Co3Pd5Ni2 in No. 156
functional: r²SCAN
bulk modulus: 193 GPa

W2SSeTe2 in No. 156, neutral V(W) center (next to 3 S and 3 Te), supercell size: 24 atoms, reference: pure elements
functional: rev-vdW-DF2
defect formation energy: 3.04 eV

HgTeSe2 in C2/m, sheet, 2 layers
functional: rVV10
cleavage energy: 0.59 J/m2

Ag2HgSiOTe3 in No. 8
functional: HSE06
mean distance from Te to its 4 nearest neighbours: 2.743 Å

HgZnSSe in P2221
functional: GGA-PBEsol
shear modulus (Hill average): 21.27 GPa
Young's modulus (Hill average): 57.34 GPa
Poisson's ratio (Hill average): 0.348

HfNb2Te6 in No. 12
functional: r2SCAN+D3(BJ)
calculated band gap: 0.00 eV

Pd2Au2AgCu2 in No. 12, neutral V(Pd) center, 28-atom simulation cell
functional: GGA-PBEsol
density of states within about 0.4 eV of the Fermi level: 0.329 states/eV per atom

Nb5Mn4Ru(110) surface in No. 123, 4.3 Å thin film
functional: HSE06
calculated band gap: 0.00 eV

Cu2Pd3O8 in No. 44
functional: GGA-PBEsol
energy of formation: -0.39 eV/atom

CaPtP(11-20) surface in No. 187, 16.1 Å thin film
functional: r²SCAN
density of states within about 0.2 eV of the Fermi level: 0.479 states/eV per atom

Sc2PBi in R3m, neutral Bi interstitial, 28-atom cell
functional: N12
density of states within about 0.4 eV of the Fermi level: 0.521 states/eV per atom

Ni2AuZn in I-4m2, (100) surface, 7.5 Å film
functional: BLYP
density of states within about 0.2 eV of the Fermi level: 1.179 states/eV per atom